- CdHg2ZnS4 (Amm2): MACE-MPA-0 (machine-learned potential) heat of formation -0.41 eV atom⁻¹
- RhAg (P-3m1, no. 164): PBEsol basal-plane ρλ 6.931 10⁻¹⁶ Ω m², ρ0 × λ (∥ c) 12.03 10⁻¹⁶ Ω m²
- MgZn3Se2Te2 (P3m1, no. 156), -3.6% biaxial strain in the (0001) plane: r2SCAN mean atomic volume 25.4 A^3/atom
- Mn2Pd3Cu (P4/mmm, no. 123): HSEsol (remark: doubtful: it relaxed to a cell whose proportions differ from the given one's by over 8%) magnetization M 0.00 μB per atom